First-principles data

TiGa3, (100) film, about 8 Å thick, with Si for the outermost Ga; GGA-PBEsol; average nearest-neighbor distance: 2.606 Å; separation of the outermost nuclei along the surface normal: 5.857 Å; nearest-neighbour distance from a substitution site to the rest of the slab: 2.581 Å
CGe2Si3 (11-20) surface (space group P3m1), slab thickness = 5.5 Å; GGA-PBEsol; average nearest-neighbor distance: 2.156 Å; separation of the film's two opposite outermost atomic planes: 4.745 Å; shortest nearest-neighbor distance: 1.824 Å
InP, (110)-oriented film, about 8 Å thick, with antimony in place of the outermost phosphorus; GGA-PBEsol; average nearest-neighbor distance: 2.573 Å; separation of the outermost nuclei along the surface normal: 7.528 Å; nearest-neighbour distance from a substitution site to the rest of the slab: 2.742 Å
Al3Ga2InN6 (010) surface (space group Cm), slab thickness = 4.8 Å; GGA-PBEsol; average nearest-neighbor distance: 1.854 Å; separation of the film's two opposite outermost atomic planes: 3.600 Å; shortest nearest-neighbor distance: 1.794 Å
HfS4Sn (space group C2/m), two-dimensional crystal, 2L; PBE+D3(BJ); average nearest-neighbor distance: 2.552 Å; separation of the outermost nuclei along the surface normal: 8.784 Å; mean interlayer distance: 5.841 Å
AlInPSb (11-20) surface (space group R3m), slab thickness = 6.4 Å; GGA-PBE; average nearest-neighbor distance: 2.525 Å; separation of the film's two opposite outermost atomic planes: 5.254 Å; shortest nearest-neighbor distance: 2.374 Å
Al3AsN2 (100) surface (space group Imm2), slab thickness = 9.9 Å; GGA-PBE; average nearest-neighbor distance: 1.971 Å; separation of the film's two opposite outermost atomic planes: 9.834 Å; shortest nearest-neighbor distance: 1.815 Å
In2SeTe (space group R3m), two-dimensional crystal, 1L nanosheet; PBE+D3(BJ); average nearest-neighbor distance: 2.755 Å; separation of the outermost nuclei along the surface normal: 5.491 Å; lattice parameter along the a axis: 4.173 Å
CuNi2Zn (110) surface (space group Fm-3m), slab thickness = 8.0 Å; GGA-PBEsol; average nearest-neighbor distance: 2.417 Å; separation of the film's two opposite outermost atomic planes: 6.369 Å; shortest nearest-neighbor distance: 2.409 Å
Al3Ga2Sb5 (11-20) surface (space group R3m), slab thickness = 6.6 Å; GGA-PBE; average nearest-neighbor distance: 2.689 Å; separation of the film's two opposite outermost atomic planes: 4.935 Å; shortest nearest-neighbor distance: 2.674 Å
CaO6SrTi2 (100) surface (space group I-42m), slab thickness = 10.8 Å; GGA-PBEsol; average nearest-neighbor distance: 1.974 Å; separation of the film's two opposite outermost atomic planes: 10.03 Å; shortest nearest-neighbor distance: 1.761 Å
CaSb2 (010) surface (space group P2_1/m), slab thickness = 10.7 Å; GGA-PBE; average nearest-neighbor distance: 3.030 Å; separation of the film's two opposite outermost atomic planes: 8.896 Å; shortest nearest-neighbor distance: 2.835 Å
GaNi2Sb (100) surface (space group Pmn2_1), slab thickness = 7.3 Å; GGA-PBEsol; average nearest-neighbor distance: 2.407 Å; separation of the film's two opposite outermost atomic planes: 6.596 Å; shortest nearest-neighbor distance: 2.366 Å
TiV2W (110) surface (space group Fm-3m), slab thickness = 6.5 Å; GGA-PBEsol; average nearest-neighbor distance: 2.569 Å; separation of the film's two opposite outermost atomic planes: 4.466 Å; shortest nearest-neighbor distance: 2.533 Å
BNi (001) surface (space group Cmcm), slab thickness = 10.4 Å; GGA-PBEsol; average nearest-neighbor distance: 1.930 Å; separation of the film's two opposite outermost atomic planes: 8.826 Å; shortest nearest-neighbor distance: 1.787 Å
CaMgSi (space group Pnma), (010) surface, 4.4 Å film; GGA-PBEsol; average nearest-neighbor distance: 2.712 Å; separation of the film's two opposite outermost atomic planes: 2.196 Å; shortest nearest-neighbor distance: 2.627 Å